First-principles data

1. Sc6Sn2O (Fm-3m): DFT-r2SCAN formation energy -1.12 eV per atom
2. Y2TiSnO7 (Imma): DFT-r2SCAN formation energy -3.24 eV per atom
3. AcCu2Al5 (Immm): DFT-r2SCAN formation energy -0.38 eV per atom
4. lead aluminate (PbAl2O4) (Ama2): DFT-r2SCAN formation energy -2.71 eV per atom
5. Nb4Sn3 (I4/mmm): DFT-r2SCAN formation energy -0.15 eV per atom
6. Ti3Ni2Zn3 (P4/mmm): DFT-r2SCAN formation energy -0.25 eV per atom
7. SrNi2As2 (I4/mmm): DFT-PBEsol formation energy -0.70 eV per atom
8. TiTe (P63/mmc): DFT-r2SCAN formation energy -0.76 eV per atom
9. Nb4O5 (P4_2/nmc): DFT-r2SCAN formation energy -2.41 eV per atom
10. Hf2CN (R-3m): DFT-r2SCAN formation energy -1.56 eV per atom
11. Li2ThPt2 (R-3m): DFT-r2SCAN formation energy -0.90 eV per atom
12. CsCl-type thorium monotelluride: r2SCAN+rVV10 formation energy -1.28 eV per atom
13. beta-strontium hafnium sulfide: DFT-r2SCAN formation energy -2.09 eV per atom
14. ordered Ni3Sn0.5Si0.5 (P4/mmm): DFT-r2SCAN formation energy -0.27 eV per atom
15. LiGeTe2 (P-1): DFT-r2SCAN formation energy -0.50 eV per atom
16. VNi9Al2 (P4/mmm): DFT-r2SCAN formation energy -0.38 eV per atom